DFT results

r2SCAN meta-GGA predicts that VCr3Al in Cm, no. 8 has a nearest neighbours (V–Cr) of 2.53 Å, a nearest neighbours (Cr–Cr) of 2.54 Å and a nearest neighbours (Cr–Al) of 2.64 Å.

r2SCAN meta-GGA gives Ba3In4Sn2 in C2/m, no. 12 a nearest neighbours (In–In) of 2.83 Å, a nearest neighbours (In–Sn) of 2.88 Å and a nearest neighbours (Ba–In) of 3.56 Å.

r2SCAN+rVV10 predicts that SrLa2SnN in P4/mmm, no. 123 has a reflectance (450 nm) of 45 %, a reflectance (550 nm) of 38 %, a reflectance (633 nm) of 37 % and a reflectance (650 nm) of 37 %.

HSE06 hybrid DFT gives RaPtO3 in P63mc, no. 186 a calculated least direct gap of 3.76 eV, a calculated band gap with spin-orbit coupling of 3.53 eV and a calculated least direct gap with spin-orbit coupling of 3.59 eV.

r2SCAN meta-GGA predicts that BaNiIO6 in P312, no. 149 has a mean Bader basin volume (Ba) of 25.8 Å³, a mean Bader basin volume (Ni) of 7.6 Å³, a mean Bader basin volume (I) of 8.7 Å³ and a mean Bader basin volume (O) of 14.8 Å³.

r2SCAN meta-GGA predicts that Cu2TaF8 in P-3m1 has a states at Fermi level with spin-orbit coupling of 0.15 per eV per atom and a cohesive energy with spin-orbit coupling of 4.55 eV/atom.

r2SCAN+rVV10 shifted to the HSE06 gap gives Ba2BiScS5 in Cmc21, no. 36 a refractive index at long wavelengths of 2.64, an electronic permittivity of 6.95, a refractive index at 589 nm of 2.95, a birefringence at long wavelengths of 0.092, a birefringence at 589 nm of 0.102 and an onset of direct absorption at 1 per μm of 2.01 eV.

r2SCAN+U predicts that TlMnNpCl6 in P-31c, no. 163 has a mean Bader charge (Tl) of 0.80 e, a mean Bader charge (Mn) of 1.47 e, a mean Bader charge (Np) of 2.12 e and a mean Bader charge (Cl) of -0.73 e.

r2SCAN+U predicts that NaFeO2 in Pna21 has a gap slope with pressure of 5.2 meV/GPa, a calculated gap slope with log volume of -0.39 eV, a calculated least direct gap slope with log volume of -0.39 eV, a log moment slope with log volume of 0.07 and a hydrostatic bulk modulus of 75.7 GPa.

r2SCAN meta-GGA predicts that ScRu6As4 in P-6m2 has a plasma frequency of 2.81 eV, a rms Fermi velocity of 3.17 ×10⁵ m/s, a resistivity times mean free path of 21.6 ×10⁻¹⁶ Ω m², a lowest plasma frequency of 1.93 eV, a highest plasma frequency of 4.03 eV and a resistivity times mean free path along best axis of 10.8 ×10⁻¹⁶ Ω m².

r2SCAN meta-GGA predicts that YMn6Ge6 in Immm, no. 71 has a volume of 14.6 Å³/atom.

r2SCAN+rVV10 gives RbTl5Cl6 in C2/m, no. 12 a mean electron effective mass of 0.48 m_e.

r2SCAN meta-GGA predicts that recoil-free γ-ray resonance absorption by iridium-193 in ordered IrGe0.5Si0.5 in Pmn21, no. 31 has a mean isomer shift against Ir metal of -0.50 mm/s.

r2SCAN meta-GGA gives Pd5AuH4 in C2/m, no. 12 a mean Bader charge (Pd) of 0.13 e, a mean Bader charge (Au) of -0.15 e and a mean Bader charge (H) of -0.13 e.

r2SCAN+U gives Mg14CoCrO16 in Pmmm, no. 47 a plasma frequency of 1.21 eV, a rms Fermi velocity of 3.30 ×10⁵ m/s, a resistivity times mean free path of 137 ×10⁻¹⁶ Ω m², a lowest plasma frequency of 0.01 eV, a highest plasma frequency of 2.09 eV and a resistivity times mean free path along best axis of 45.9 ×10⁻¹⁶ Ω m².

r2SCAN meta-GGA predicts that Rh2BiSb in P21/c, no. 14 has an elastic constant (C11) of 186 GPa, an elastic constant (C12) of 108 GPa, an elastic constant (C13) of 101 GPa, an elastic constant (C22) of 163 GPa, an elastic constant (C23) of 104 GPa and an elastic constant (C33) of 230 GPa.

r2SCAN meta-GGA gives AgPdNpO6 in C2/c, no. 15 a magnetisation of 0.18 T and a spin polarisation at Fermi level of 19 %.

r2SCAN meta-GGA gives RbPuF5 in C2/c a site moments (Pu) of 3.45 μB.

r2SCAN meta-GGA gives Zr5Ru4Ag in P4/mmm, no. 123 an interband ε2 (3 eV) of 17 and an interband ε2 (5 eV) of 13.

r2SCAN meta-GGA gives Sr2Ga3Al in P-6m2 a shear modulus of 34.9 GPa, a Young's modulus of 83.7 GPa, a Poisson ratio of 0.20, a density of 4.34 g/cm³, a hydrostatic bulk modulus of 44.9 GPa and a universal anisotropy index of 0.27.

r2SCAN+U predicts that BaMnCr2O8 in P-3m1 has an electrons per atom (filled shells, Ba 5p) of 5.9, a band centre from the valence band top (filled shells, Ba 5p) of -11.36 eV, an electrons per atom (filled shells, Mn 3d) of 5.1, a band centre from the valence band top (filled shells, Mn 3d) of -2.18 eV, an electrons per atom (filled shells, Cr 3d) of 3.9 and a band centre from the valence band top (filled shells, Cr 3d) of -4.78 eV.

r2SCAN+rVV10 predicts that KZnScCl6 in P-31c, no. 163 has a nearest neighbours (Zn–Cl) of 2.46 Å, a nearest neighbours (Sc–Cl) of 2.49 Å and a nearest neighbours (K–Cl) of 3.08 Å.

r2SCAN meta-GGA predicts that Sr2AgZn3Ge4 in P-4m2 has a colour CIELAB (L*) of 73, a colour CIELAB (a*) of 2, a colour CIELAB (b*) of -4 and a colour CIELAB (C*) of 5.

r2SCAN meta-GGA gives Ca2LaPt3 in Cmmm, no. 65 a formation energy of -1.04 eV/atom.